{"formula": "NH2NH* on Rh(111) with C5H5 preadsorbed at 1.3 nm⁻²", "case": "slab area 1.57 × 10⁻¹⁴ cm² per cell", "xc": "rev-vdW-DF2", "shortest bond from adsorbate N to surface Rh [Å]": 2.07, "N-H bond length within the adsorbate [Å]": 1.03, "N-N bond length within the adsorbate [Å]": 1.45}